Calculated properties

Formula, Space group, System, Method, Remark, Effective mass of electrons [m_0], measured
ordered Cs0.5Rb0.5O, C2/c, cell parameters taken from CsKO2, LAK, -, 1.04, -
Br4 Cl2 In1 Lu1, C2, -, r²SCAN, -, 0.85, -
SC16 aluminum arsenide, -, -, GGA-PBEsol, -, 0.04, "AlAs (zinc blende, F-43m): electron mass = 0.71 m_e (density-of-states)"
CO2, Pbcn, -, DFT-LDA, -, 0.77, -
phosphorus (P), R-3m, -, HSE06+D3(BJ), -, 0.42, "P (black phosphorus, Cmce): electron mass = 0.291 m_e (single crystal, cyclotron mass, field perpendicular to ac plane, 1.3-3.2 meV, cyclotron resonance)"
Be1 Ga1 Ir1 Ti1, F-43m, -, HSE, -, 3.22, -
Ag3 K2 Li1 O8 V2, P-4, -, r²SCAN, -, 0.96, -
LiBrF6, R-3m, -, TASK, doubtful, 3.55, -